DFT results

When the carbon-tellurium pair (CSi–TeSi) in diamond cubic silicon in Fd-3m (total spin moment of 1 μB in the +1 charge state and 0 μB in the 0 charge state) is calculated with DFT (r2SCAN) (remark: such values missed their lab check), the luminescence band width at 0 K for capture of an electron by the defect with charge +1 is 0.13 eV and the emission linewidth at 0 K for hole capture by the 0 charge state is 0.13 eV.
When N-terminated ε-TaN(10-11) with Zr in place of one N atom in the top plane (Zr does not stay on-site when relaxed) is calculated with rev-vdW-DF2 (remark: this method missed its lab check on pure metals), the E_f(Zr_N) with μ_Zr from bulk Zr and μ_N = E(NH3, g) − 3/2 E(H2) is 2.58 eV.
When the gas-phase protolysis WH(O)2Cl + H2 → WH2(O)2 + HCl is calculated with ωB97X-D3(BJ), the new W–H bond length in the first product is 1.73 Å, the W-H Mayer BO (bond formed, product 1) is 0.97, the W Hirshfeld charge (first product) is 0.78 e, the distance between the newly bonded H and Cl atoms in the second product is 1.28 Å and the Mayer bond order (MBO) of the newly formed H–Cl bond in the second product is 0.99.
When a single hafnium adatom supported on monolayer ZrS2 in the 1T phase is calculated with rev-vdW-DF2 (remark: the same calculation in r2SCAN+rVV10 missed its lab check on metal adatoms), the adsorption energy relative to the free atom (negative = bound) is -5.641 eV.